First-principles data

[a learned potential (on structures that it relaxed and DFT didn't)] LiFeVO₄ (Imma), ion: Li, by: vacancy, directions: 1: migration barrier for Li by vacancies along the easiest path, by a learned potential = 0.19 eV